We ran derived from HSE06, and from the study of self-trapping (r2SCAN, with the carrier's self-interaction removed), with any spin-orbit correction on KNaGeO3 in Pna21 and found that its theoretical energy gap, corrected for any spin-orbit coupling, minus the depth of the self-trapped hole (STH) state measured from the VBM is 2.77 eV.
We ran derived from HSE06, and from the study of self-trapping (r2SCAN, with the carrier's self-interaction removed), with any spin-orbit correction on Ag2GeTeS2 in Cc and found that its theoretical energy gap, corrected for any spin-orbit coupling, minus the depth of the self-trapped hole (STH) state measured from the VBM is 1.01 eV.
When inverse spinel Zn2SnO4 in Imma is calculated with derived from HSE06, and from the study of self-trapping (r2SCAN, with the carrier's self-interaction removed), with any spin-orbit correction, the theoretical energy gap, corrected for any spin-orbit coupling, minus the depth of the self-trapped hole (STH) state measured from the VBM is 1.92 eV.
We ran derived from HSE06, and from the study of self-trapping (r2SCAN, with the carrier's self-interaction removed), with any spin-orbit correction on KSCN in Pbcm and found that its theoretical energy gap, corrected for any spin-orbit coupling, minus the depth of the self-trapped hole (STH) state measured from the VBM is 4.29 eV.
We ran derived from HSE06, and from the study of self-trapping (r2SCAN, with the carrier's self-interaction removed), with any spin-orbit correction on BaAs2O6 in C2/c and found that its theoretical energy gap, corrected for any spin-orbit coupling, minus the depth of the self-trapped hole (STH) state measured from the VBM is 2.72 eV.
We ran derived from HSE06, and from the study of self-trapping (r2SCAN+rVV10, with the carrier's self-interaction removed), with any spin-orbit correction on Ba3Zn3(TeO6)(PO4)2 in P321 and found that its theoretical energy gap, corrected for any spin-orbit coupling, minus the depth of the self-trapped hole (STH) state measured from the VBM is 3.36 eV.
We ran derived from HSE06, and from the study of self-trapping (r2SCAN+rVV10, with the carrier's self-interaction removed), with any spin-orbit correction on Tl3(CO3)F in P63/m and found that its theoretical energy gap, corrected for any spin-orbit coupling, minus the depth of the self-trapped hole (STH) state measured from the VBM is 1.26 eV.
We ran derived from HSE06, and from the study of self-trapping (r2SCAN+rVV10, with the carrier's self-interaction removed), with any spin-orbit correction on Al2SnO5 in Cmcm and found that its theoretical energy gap, corrected for any spin-orbit coupling, minus the depth of the self-trapped hole (STH) state measured from the VBM is 2.46 eV.
When La3BiO6 in R-3 is calculated with derived from HSE06, and from the study of self-trapping (r2SCAN, with the carrier's self-interaction removed), with any spin-orbit correction, the theoretical energy gap, corrected for any spin-orbit coupling, minus the depth of the self-trapped hole (STH) state measured from the VBM is 1.56 eV.